Calculated properties

transition-state theory on r2SCAN+rVV10 run on Cu (100), bare, reaction Ru(EtCp)2 → Ru(EtCp)* + EtCp* (Ru(EtCp)2 = bis(ethylcyclopentadienyl)ruthenium), 1.01 nm² cell, gas at 10 Pa (remark: this method missed its lab check on sticking probabilities; crowded by its periodic images; with estimated vibrations) finished: log10(ν / s⁻¹) of the reaction out of the adsorbed state at 250 °C = 12.5, log10[k(250 °C)/s⁻¹] for the adsorbed precursor state reacting = -3.8
transition-state theory on r2SCAN+rVV10 run on a-SiO2/O-Co(CO)2* with 4.1 OH nm⁻², formed via O-H* + CoCp(CO)2 → O-Co(CO)2* + CpH, reaction Co(CO)2* + H2 → Co(CO)(H2)* + CO, 1.45 nm² cell, gas at 10 Pa (remark: not checked against measurements; a lower path may exist; no saddle was found; one patch of a glass that a learned potential made; the precursor's own reaction is doubtful; the slab has a lower form) finished: log10 of the reactive sticking coefficient at 250 °C = -12.9
transition-state theory on optB88-vdW//r2SCAN+rVV10 run on bare Ru(10-10), reaction HfCl4 → HfCl3* + Cl* at a full inhibitor layer of (dimethylamino)trimethylsilane (bound by SiMe3(NMe2) → SiC5H14N* + ½ H2; 2.2 per nm²), 0.92 nm² cell, gas at 10 Pa (remark: not checked against measurements; from a constrained structure, not a true saddle; its electronic state is in doubt; r2SCAN+rVV10's magnetism here may be an artefact; the rate leaves out the wait in a deeper state, so may be far too fast; the top may be a constrained point on the way into the layer; with estimated vibrations) finished: common logarithm of the net per-site reaction rate in s⁻¹ at 150 °C, competition from other reactions ignored = 3.9, common logarithm of the net per-site reaction rate in s⁻¹ at 250 °C, competition from other reactions ignored = 3.2, common logarithm of the net per-site reaction rate in s⁻¹ at 350 °C, competition from other reactions ignored = 1.3
transition-state theory on r2SCAN+rVV10 run on TiN (100), bare, tricarbonyl(cycloheptatriene)molybdenum adsorbed on a full inhibitor layer of pyridine (bound by pyridine → C5H4N* + ½ H2; 4.5 per nm²), less one molecule per cell,, 1.78 nm² cell, gas at 10 Pa (remark: not checked against measurements; its electronic state is in doubt; with estimated vibrations) finished: log10 θ_mol,eq (fractional, non-reactive) at 250 °C = -8.9